DFT results

amorphous phase of In-Ga-Zn-O with 2:1:3 cation stoichiometry, O atom (bonded to 1 In, 1 Ga and 2 Zn; 3.01 Å from the defect) at interstitial H (charge +1; as a hydroxyl; nearest metals In at 2.4 Å, Zn at 2.4 Å, Zn at 2.5 Å, Zn at 2.6 Å and Zn at 2.7 Å)
functional: r2SCAN
remark: not checked against measurements; a learned potential made the glass; without the cell's charged background, about 0.2 eV higher per unit of positive charge; with the core hole its sign may differ
initial-state O 1s binding energy relative to the average for oxygen in the defect-free film: 0.56 eV
initial-state O 1s core-level binding energy shift relative to the same atom in the defect-free structure: 0.11 eV

amorphous GaZnO_x (Ga/Zn = 2/1), O atom (bonded to 2 Ga and 1 Zn; to 2 Ga without the defect; 3.13 Å from the defect) at interstitial H (charge -1; as H on metal; nearest metals Zn at 1.7 Å, Ga at 1.7 Å, Ga at 3.2 Å, Ga at 3.3 Å and Ga at 3.4 Å)
functional: r2SCAN
remark: not checked against measurements; a learned potential made the glass; usually not the lowest form at this charge; includes a lasting rearrangement of the glass; without the cell's charged background, about 0.2 eV higher per unit of positive charge; with the core hole its sign may differ
initial-state O 1s binding energy relative to the average for oxygen in the defect-free film: 0.04 eV
initial-state O 1s core-level binding energy shift relative to the same atom in the defect-free structure: 0.70 eV

amorphous phase of In-Ga-Zn-O with 1:4:1 cation stoichiometry, O atom (bonded to 1 In and 2 Ga; 3.46 Å from the defect) at an O vacancy (charge 0; the missing O was bonded to 1 In and 2 Ga; nearest metals Ga at 1.3 Å, In at 1.9 Å, Ga at 2.0 Å, Zn at 3.3 Å and Ga at 3.4 Å)
functional: r2SCAN
remark: not checked against measurements; a learned potential made the glass; with the core hole its sign may differ
initial-state O 1s binding energy relative to the average for oxygen in the defect-free film: -0.20 eV
initial-state O 1s core-level binding energy shift relative to the same atom in the defect-free structure: -0.07 eV

amorphous In2O3 (a-In2O3), O atom (bonded to 4 In; 2.54 Å from the defect) at an O vacancy (charge +2; the missing O was bonded to 4 In; nearest metals In at 2.2 Å, In at 2.6 Å, In at 2.7 Å, In at 2.8 Å and In at 3.6 Å)
functional: r2SCAN
remark: not checked against measurements; a learned potential made the glass; includes a lasting rearrangement of the glass; without the cell's charged background, about 0.2 eV higher per unit of positive charge; with the core hole its sign may differ
initial-state O 1s binding energy relative to the average for oxygen in the defect-free film: 0.12 eV
initial-state O 1s core-level binding energy shift relative to the same atom in the defect-free structure: 0.10 eV

amorphous InZnO_x (In/Zn = 5/1), O atom (neighbours In at 2.09 Å (which has 5 O), In at 2.11 Å (6 O), In at 2.17 Å (6 O), In at 2.40 Å (7 O); 3.95 Å from the defect) at interstitial H (charge -1; as H on metal; nearest metals In at 1.8 Å, In at 1.9 Å, Zn at 2.2 Å, Zn at 3.5 Å and In at 3.5 Å)
functional: r2SCAN
remark: not checked against measurements; a learned potential made the glass; usually not the lowest form at this charge; without the cell's charged background, about 0.2 eV higher per unit of positive charge; with the core hole its sign may differ
initial-state O 1s binding energy relative to the average for oxygen in the defect-free film: -0.57 eV
initial-state O 1s core-level binding energy shift relative to the same atom in the defect-free structure: -0.37 eV

amorphous phase of In-Ga-Zn-O with 10:1:1 cation stoichiometry, O atom (bonded to 4 In; 3.25 Å from the defect) at an O vacancy with one H 3.1 Å away (charge -1; as H on metal; the missing O was bonded to 4 In; the metals nearest to the vacant site are In at 1.7 Å, In at 1.9 Å, In at 2.2 Å, In at 3.1 Å and In at 3.7 Å)
functional: r2SCAN
remark: not checked against measurements; a learned potential made the glass; it may ionize in a larger cell; metals trap two of the electrons, and in HSE06 such forms are almost never as stable as charge +1; without the cell's charged background, about 0.2 eV higher per unit of positive charge; with the core hole its sign may differ
initial-state O 1s binding energy relative to the average for oxygen in the defect-free film: -0.05 eV
initial-state O 1s core-level binding energy shift relative to the same atom in the defect-free structure: 0.00 eV

amorphous GaZnO_x (Ga/Zn = 1/5), O atom (bonded to 1 Ga and 3 Zn; 2.91 Å from the defect) (the higher in shift of 2 such) at interstitial H (charge -1; as a hydroxyl; nearest metals Ga at 2.2 Å, Ga at 2.5 Å, Zn at 2.6 Å, Zn at 2.6 Å and Zn at 2.9 Å)
functional: r2SCAN
remark: not checked against measurements; a learned potential made the glass; it may ionize in a larger cell; metals trap two of the electrons, and in HSE06 such forms are almost never as stable as charge +1; without the cell's charged background, about 0.2 eV higher per unit of positive charge; with the core hole its sign may differ
initial-state O 1s binding energy relative to the average for oxygen in the defect-free film: 0.31 eV
initial-state O 1s core-level binding energy shift relative to the same atom in the defect-free structure: -0.30 eV

amorphous phase of In-Ga-Zn-O with 3:2:1 cation stoichiometry, O atom (bonded to 2 In and 2 Ga; 2.40 Å from the defect) at an O vacancy (charge 0; the missing O was bonded to 1 In, 2 Ga and 1 Zn; nearest metals Ga at 1.8 Å, In at 1.8 Å, Zn at 2.5 Å, Ga at 2.5 Å and Ga at 3.5 Å)
functional: r2SCAN
remark: not checked against measurements; a learned potential made the glass; with the core hole its sign may differ
initial-state O 1s binding energy relative to the average for oxygen in the defect-free film: 1.09 eV
initial-state O 1s core-level binding energy shift relative to the same atom in the defect-free structure: 0.48 eV